Calculated properties

## cubic Y2O3 in Ia-3, N on O's site
DFT-HSE06 results
remark: a further charge may be stable; not checked against measurements
highest stable charge: 3 e
lowest stable charge: -1 e

## ordered Ge0.25Si0.75 in P-4m2, iron substituting for silicon (Fe_Si), chemically ordered alloy, 2g lattice site, coordination shell of 2 Si and 2 Ge with mean radius 2.38 Å
r2SCAN with HSE06 band edges results
remark: a further charge may be stable; this method missed its lab check
highest stable charge: 0.00 e
lowest stable charge: -1 e

## 4H-SiC in P63mc, interstitial Na
DFT-HSE06 results
remark: a lower state may be missing; this method missed its lab check
highest stable charge: 1 e
lowest stable charge: 0.00 e

## alpha-Al2O3 in R-3c, interstitial H
r2SCAN with HSE06 band edges results
highest stable charge: 1 e
lowest stable charge: -1 e

## ZrSiO4 in I41/amd, P on Zr's site
r2SCAN with HSE06 band edges results
remark: a further charge may be stable; this method missed its lab check
highest stable charge: 1 e

## B-Nb2O5 in C2/c, Cl on O's site, on the 8f site with 2 Nb neighbours at a mean 1.94 Å
r2SCAN with HSE06 band edges results
remark: a further charge may be stable; this method missed its lab check
highest stable charge: 1 e
lowest stable charge: 0.00 e

## ordered Hf0.5Zr0.5O2 in P21, tantalum substituting for zirconium (Ta_Zr), atomically ordered alloy
r2SCAN with HSE06 band edges results
remark: this method missed its lab check
highest stable charge: 1 e
lowest stable charge: -1 e

## Al3 N4 Y1 in Cm, oxygen interstitial (O_i), atomically ordered alloy
DD-RSH-CAM results
remark: a lower state may be missing; a further charge may be stable; this method missed its lab check
highest stable charge: 0.00 e
lowest stable charge: -2 e

## cubic SrTiO3, silicon substituting for titanium (Si_Ti)
DD-RSH-CAM results
remark: the carriers may be the host's own; a charge may not be stable; a further charge may be stable
highest stable charge: 2 e

## zinc-blende ZnSe in F-43m, aluminum substituting for zinc (Al_Zn)
r2SCAN with HSE06 band edges results
remark: this method missed its lab check
highest stable charge: 1 e
lowest stable charge: 0.00 e

## ordered GeSe0.75S0.25 in P-1, carbon substituting for germanium (C_Ge), chemically ordered alloy, 2i site, 3 Se neighbors, mean bond length 2.55 Å
r2SCAN+rVV10 with HSE06 band edges results
remark: a charge may not be stable
highest stable charge: 2 e

## wurtzite CdS in P63mc, sodium substituting for cadmium (Na_Cd)
r2SCAN+rVV10 with HSE06 band edges results
remark: this method missed its lab check
highest stable charge: 1 e
lowest stable charge: -1 e